First-principles data

At the r2SCAN meta-GGA level, CaYbC2Br [P-1] shows a per-atom electron population of the occupied Yb(5d) states of 1.6, a per-atom electron population of the occupied Yb(4f) states of 13.7, a normalized first moment of the occupied Yb 4f projected density of states about EF of -0.61 eV, a per-atom electron population of the occupied C(2p) states of 3.2, a normalized first moment of the occupied C 2p projected density of states about EF of -4.94 eV and a per-atom electron population of the occupied Br(4p) states of 5.5. According to r2SCAN meta-GGA, Cr6Co2CuSe12 [C2/m, monoclinic] has a per-atom electron population of the occupied Se(4p) states of 4.6 and a normalized first moment of the occupied Se 4p projected density of states about EF of -3.22 eV. According to r2SCAN meta-GGA, In9Cu4Y11 [Cmmm, orthorhombic] has a per-atom electron population of the occupied Y(4d) states of 2.1, a normalized first moment of the occupied Y 4d projected density of states about EF of -2.00 eV, a per-atom electron population of the occupied Cu(3d) states of 9.7, a normalized first moment of the occupied Cu 3d projected density of states about EF of -3.47 eV, a per-atom electron population of the occupied In(5s) states of 1.1 and a normalized first moment of the occupied In 5s projected density of states about EF of -5.89 eV. According to r2SCAN+rVV10, C2H20CdN6O12S2 [P-1, triclinic] has a per-atom electron population of the occupied N(2p) states of 4.2, a N 2p-band center vs. VBM (occupied states) of -4.81 eV, a per-atom electron population of the occupied H(1s) states of 0.4, a H 1s-band center vs. VBM (occupied states) of -7.23 eV, a per-atom electron population of the occupied S(3p) states of 1.2 and a S 3p-band center vs. VBM (occupied states) of -5.90 eV. According to r2SCAN+rVV10, PdLa4PTe2 [P2/m, monoclinic] has a per-atom electron population of the occupied La(5d) states of 2.1, a per-atom electron population of the occupied La(4f) states of 0.2, a normalized first moment of the occupied La 4f projected density of states about EF of -2.36 eV, a per-atom electron population of the occupied Pd(4d) states of 9.2, a normalized first moment of the occupied Pd 4d projected density of states about EF of -3.46 eV and a per-atom electron population of the occupied P(3p) states of 3.8. According to r2SCAN meta-GGA, Rb2ZnSi2O6 [C2221] has a per-atom electron population of the occupied Rb(4p) states of 6.0, a Rb 4p-band center vs. VBM (occupied states) of -8.91 eV, a per-atom electron population of the occupied Zn(3d) states of 9.9, a Zn 3d-band center vs. VBM (occupied states) of -3.69 eV, a per-atom electron population of the occupied Si(3p) states of 0.9 and a Si 3p-band center vs. VBM (occupied states) of -4.22 eV. At the r2SCAN+rVV10 level, Bi2MnLa6 [P-62m, hexagonal] shows a per-atom electron population of the occupied Bi(6s) states of 1.6, a normalized first moment of the occupied Bi 6s projected density of states about EF of -10.90 eV, a per-atom electron population of the occupied Bi(6p) states of 3.6 and a normalized first moment of the occupied Bi 6p projected density of states about EF of -2.53 eV. According to r2SCAN+rVV10, SnRuSb6 [C2/m, monoclinic] has a per-atom electron population of the occupied Sb(5s) states of 1.7, a normalized first moment of the occupied Sb 5s projected density of states about EF of -9.53 eV, a per-atom electron population of the occupied Sb(5p) states of 3.2 and a normalized first moment of the occupied Sb 5p projected density of states about EF of -3.25 eV. According to r2SCAN meta-GGA, Ni4Sc3As4 [Pm, monoclinic] has a per-atom electron population of the occupied Sc(3d) states of 1.9, a normalized first moment of the occupied Sc 3d projected density of states about EF of -2.48 eV, a per-atom electron population of the occupied Ni(3d) states of 8.9, a normalized first moment of the occupied Ni 3d projected density of states about EF of -1.99 eV, a per-atom electron population of the occupied As(4s) states of 1.6 and a normalized first moment of the occupied As 4s projected density of states about EF of -11.81 eV. At the r2SCAN meta-GGA level, PdNi3Zr2HfAs4 [Pm, monoclinic] shows a per-atom electron population of the occupied Hf(5d) states of 3.1, a normalized first moment of the occupied Hf 5d projected density of states about EF of -3.28 eV, a per-atom electron population of the occupied Zr(4d) states of 3.1, a normalized first moment of the occupied Zr 4d projected density of states about EF of -3.08 eV, a per-atom electron population of the occupied Ni(3d) states of 8.9 and a normalized first moment of the occupied Ni 3d projected density of states about EF of -2.27 eV. At the r2SCAN+rVV10 level, PdY8S3 [P63mc, hexagonal] shows a per-atom electron population of the occupied Y(4d) states of 2.0, a normalized first moment of the occupied Y 4d projected density of states about EF of -1.91 eV, a per-atom electron population of the occupied Pd(4d) states of 9.2, a normalized first moment of the occupied Pd 4d projected density of states about EF of -3.96 eV, a per-atom electron population of the occupied S(3p) states of 4.6 and a normalized first moment of the occupied S 3p projected density of states about EF of -5.19 eV. According to r2SCAN meta-GGA, YLa [Pmmn, orthorhombic] has a per-atom electron population of the occupied La(5d) states of 2.4, a normalized first moment of the occupied La 5d projected density of states about EF of -0.99 eV, a per-atom electron population of the occupied La(4f) states of 0.1, a normalized first moment of the occupied La 4f projected density of states about EF of -0.53 eV, a per-atom electron population of the occupied Y(4d) states of 1.9 and a normalized first moment of the occupied Y 4d projected density of states about EF of -0.87 eV. According to r2SCAN+U+rVV10, TlWH2Cl8 [P-1] has a per-atom electron population of the occupied Tl(6s) states of 2.0, a Tl 6s-band center vs. VBM (occupied states) of -3.56 eV, a per-atom electron population of the occupied Tl(6p) states of 0.7, a per-atom electron population of the occupied W(5d) states of 4.1, a per-atom electron population of the occupied H(1s) states of 0.4 and a H 1s-band center vs. VBM (occupied states) of -5.91 eV. At the r2SCAN meta-GGA level, CeCo3B2 [P6/mmm] shows a per-atom electron population of the occupied B(2p) states of 2.6 and a normalized first moment of the occupied B 2p projected density of states about EF of -4.01 eV. At the r2SCAN meta-GGA level, PtNi7Fe4 [P-1, triclinic] shows a per-atom electron population of the occupied Fe(3d) states of 6.6, a normalized first moment of the occupied Fe 3d projected density of states about EF of -3.38 eV, a per-atom electron population of the occupied Ni(3d) states of 8.8, a normalized first moment of the occupied Ni 3d projected density of states about EF of -2.32 eV, a per-atom electron population of the occupied Pt(5d) states of 9.0 and a normalized first moment of the occupied Pt 5d projected density of states about EF of -4.31 eV. At the r2SCAN meta-GGA level, InCuZr4C2 [P-6m2, hexagonal] shows a per-atom electron population of the occupied Zr(4d) states of 2.9, a normalized first moment of the occupied Zr 4d projected density of states about EF of -2.55 eV, a per-atom electron population of the occupied Cu(3d) states of 9.7, a normalized first moment of the occupied Cu 3d projected density of states about EF of -3.39 eV, a per-atom electron population of the occupied In(5s) states of 1.2 and a normalized first moment of the occupied In 5s projected density of states about EF of -5.25 eV.